First-principles data

clean InN (10-10) facet, reaction Al(CH3)3(g) → Al(CH3)2* + CH3* (dissociative adsorption; Al(CH3)2 goes to the N atom and CH3 to the In atom) at two bonded surface atoms (bare In and bare N), A = 1.61 nm² per surface cell by r²SCAN+rVV10 (remark: this method missed its lab check on barriers; no saddle was found; the barrier from the intact adsorbed state is unknown) -> ΔE‡ (from the start of the path) 0.00 eV
clean Co(0001), reaction Mo(MeCp)(CO)2(NO) → Mo(MeCp)(CO)(NO)* + CO* (Mo(MeCp)(CO)2(NO) = dicarbonyl(methylcyclopentadienyl)(nitrosyl)molybdenum), A = 0.84 nm² per cell by RPBE//r²SCAN+rVV10 (remark: r2SCAN+rVV10 missed its lab check on barriers; a higher saddle may lie on the way) -> transition-state energy relative to the adsorbed state 0.42 eV, E_TS relative to the separated reactants 0.08 eV
dehydrated amorphous SiO2 with 1.4 free OH groups per nm² and strained, exposed Si atoms, reaction HfCp(NMe2)3 → Hf(C5H5)(NMe2)2* + NMe2* (opening one of the surface's Si-O bonds; HfCp(NMe2)3 = (cyclopentadienyl)tris(dimethylamido)hafnium), A = 1.45 nm² per cell by rev-vdW-DF2//r²SCAN+rVV10 (remark: r2SCAN+rVV10 missed its lab check on barriers; a lower path may exist; an unconfirmed saddle; one patch of a glass that a learned potential made; the adsorbed molecule has a nearly broken bond; the slab has a lower form) -> transition-state energy relative to the adsorbed state 1.24 eV
Ru(0001) with a (2×2) overlayer of 0.25 ML O in hcp hollow sites, reaction aniline → C6H6N* + H* (by C-H scission, on the surface's metal atoms), A = 1.01 nm² per cell by rev-vdW-DF2//r²SCAN+rVV10 (remark: r2SCAN+rVV10 missed its lab check on barriers) -> transition-state energy relative to the adsorbed state 1.07 eV, E_TS relative to the separated reactants -0.47 eV
SiO2 (amorphous, Si:OH = 6:1, model formula Si36O75H6), reaction Si-O + HCl → Si-Cl + H-O of one molecule with one Si-O bond, at the bond with the lowest TS energy found by r²SCAN on r²SCAN+rVV10 geometries (remark: barely checked against measurements; the glass is a bond-switching model; probably about 0.2 eV too low, to judge by coupled cluster on molecules; a higher saddle may lie on the way) -> activation barrier ΔE‡ referenced to the molecule's most stable precursor state at the bond 1.08 eV
silicon (100)-(2×1) with a single bromine on each dimer atom, etch step (*Si)2SiBr2 + Br(g) → (*Si)SiBr3 + *Si• (Br• breaking the Si-Si back bond; once the site has reacted with 1 Br2), surface area of 1.18 nm² per cell by RPBE//r²SCAN+rVV10 (remark: r2SCAN+rVV10 missed its lab check on barriers; a barrierless path may exist; a lower path may exist; includes the strain of a crowded layer; its electronic state is in doubt; one ligand starts as a bridge to another atom; other bonds change too; semilocal DFT tends to lower or remove radicals' barriers; the saddle covers only part of the step) -> intrinsic barrier from the adsorbed state 0.92 eV
amorphous Si3N4 film surface with NH2 and NH site densities of 4.3 and 4.3 nm⁻², respectively, reaction NH2* + nPrCOOH → C4H7O2* + NH3 (nPrCOOH = butanoic acid), A = 1.16 nm² per cell by HSE06-D3(BJ)//r²SCAN+rVV10 (remark: r2SCAN+rVV10 missed its lab check on barriers; its edge-sharing tetrahedra may be unusually reactive; one patch of a glass that a learned potential made; the slab has a lower form) -> transition-state energy relative to the adsorbed state 1.00 eV, E_TS relative to the separated reactants -0.19 eV
clean (100) surface of TiN, reaction SiMe2(tBu)(NMe2) → C8H20NSi* + H* (by C-H scission, with the H going to the surface's N; SiMe2(tBu)(NMe2) = (tert-butyl)(dimethylamino)dimethylsilane), A = 1.16 nm² per cell by r²SCAN+rVV10 (remark: this method missed its lab check on barriers) -> transition-state energy relative to the adsorbed state 1.13 eV, E_TS relative to the separated reactants 0.03 eV